At the rev-vdW-DF2 level, CCH2CH2CCCHCHC adsorbed on N-precovered Ir(111) with 3.9 N atoms per nm² (supercell area of 1.03 nm²) (remark: this method missed its lab check on clean surfaces) shows a formation energy (against CH4(g) and H2(g)) of 7.99 eV and a change in adsorption energy from the clean surface (positive if weaker) of 1.26 eV.
At the HISS level, interstitial O near the interface of SiO2 on the polar faces of 4H-SiC (model 3) (1.0 Å into the amorphous SiO2 from interface 1, the Si face, (0001), of 4H-SiC against SiO2, bonded to 2 Si at charge 0, bonded to 2 Si at charge -2, Fermi level at the VBM of 4H-SiC, against O2 molecules) (remark: one site in one model; its rebonding leaves an atom further out short of a bond; the defect moves or rebonds away from this site; not checked against measurements) shows a formation energy (charge -1) of 0.74 eV.
According to RPBE//rev-vdW-DF2, RhO(EtCp) adsorbed on Rh(100) (remark: the same calculation in rev-vdW-DF2 missed its lab check; a bond is so stretched that an adsorbate may be little more than its pieces) has a formation energy (against Rh(s), CH4(g), H2O(g) and H2(g)) of 8.60 eV.
According to HSE, self-trapped holes (a peroxide at charge +2) in amorphous Ga-Zn oxide (Ga:Zn = 5:1) (on atoms within a few Å of an O site at the VBM, initial O–Ga bond lengths 1.82, 1.86 and 1.92 Å, E_F at the CBM, relative to the pristine film) (remark: a learned potential made the glass; not checked against measurements, and a related check on crystals missed; one site in one model) has a formation energy (charge +2) of 5.24 eV.